DFT results

formula & case & theory & remark & result \\
\hline
Ga-on-Si substitution near the SiO$_2$/polar Al$_{0.25}$Ga$_{0.75}$N interfaces & a-SiO$_2$/Al$_{0.25}$Ga$_{0.75}$N(000$\bar{1}$) N-face, interface 2, 1.2 Å into the a-SiO$_2$, site bonded to 1 N and 3 O & TASK & one site in one model; a metastable level in HSE06; the same calculation in HSE06 missed its lab check & (0/-1) charge transition level above the VBM of Al$_{0.25}$Ga$_{0.75}$N 0.22 eV \\
an N dangling bond (backed by two Si) near the interface of Si3N4 on the polar faces of Al0.25Ga0.75N & 2.8 Å into the amorphous Si3N4 from interface 1, the metal face, (0001), of Al0.25Ga0.75N against Si3N4 & HISS & one site in one model; the same calculation in HSE06 missed its lab check & (+1/0) charge transition level above the VBM of Al$_{0.25}$Ga$_{0.75}$N 1.02 eV; (0/-1) charge transition level above the VBM of Al$_{0.25}$Ga$_{0.75}$N 1.98 eV \\
N-vacancy defect near the interface between Al$_2$O$_3$ and Al$_{0.25}$Ga$_{0.75}$N(0001) & Ga-face (0001) Al$_{0.25}$Ga$_{0.75}$N against Al$_2$O$_3$, interface 1, 1.5 Å into the Al$_{0.25}$Ga$_{0.75}$N, local environment 1 Al + 3 Ga & r2SCAN & one site in one model; a metastable level in HSE06; the defect moves or rebonds away from this site; a lower state of another sort isn't counted; not converged with the cell's size; the same calculation in HSE06 missed its lab check & (+3/+2) charge transition level above the VBM of Al$_{0.25}$Ga$_{0.75}$N 1.00 eV \\